DFT results

## monoclinic Ge₄Si₇Sn₃ (Cm), neutral Sn-on-Si antisite (Sn_{Si}) (site 5 of 7), 42-atom cell
GGA-PBEsol results
computed E_gap (HOMO-LUMO): 0.150 eV

## orthorhombic S₄SnZr (Pmn2₁), Bi at the Sn position (Bi_{Sn}), 1 in 4
HSE results
computed E_gap (HOMO-LUMO): 0.000 eV

## tetragonal Al₅CoPd₄ (P4/mmm)
GGA-PBEsol results
lowest ω_opt(Γ) (< 0 if imaginary): 68.23 cm⁻¹

## rhombohedral Hf₂N₇Ti₅ (R3̄m)
MS-B86bl results
N(E) within ~0.4 eV of EF: 0.387 states/eV per atom

## Ni2Cu2Al3 (R3m), (11-20) surface, 6.7 Å film
HSE results
N(E) within ~0.2 eV of EF: 0.402 states/eV per atom

## C₂La₂O, thin (010)-oriented layer, about 9 Å thick (on the ordered crystal's own axes), with B for the outermost C
GGA-PBEsol results
mean nearest-neighbor separation: 1.992 Å
out-of-plane distance between the outermost atoms: 7.489 Å
distance from a substituted site to the nearest host atom in the film: 1.409 Å

## hexagonal YSeF (yttrium selenide fluoride) (P6₃/mmc)
r²SCAN results
ΔEf: -3.19 eV per atom

## monoclinic AgBr₃Mn (C2/m)
GGA-PBEsol results
bulk elastic modulus: 24 GPa

## trigonal AgCu₂Ru (112̄0) surface (P3m1), 8.0 Å film
HSE results
remark: doubtful
largest on-site spin moment: 1.438 μ_B

## orthorhombic GaIr₃Zn₂ (Cmmm)
LDA results
N(E) within ~0.4 eV of EF: 0.494 states/eV per atom

## LaBiO3 (R-3), neutral Bi-on-La antisite, 30-atom cell
GW (G0W0 from r²SCAN) results
computed maximum bandgap in the neighbourhood of the Fermi energy: 3.401 eV
computed E_gap (HOMO-LUMO): 3.401 eV

## HfZr3Ir4Sb4 (P-42m)
GGA-PBEsol results
volume: 21.2 Å3/atom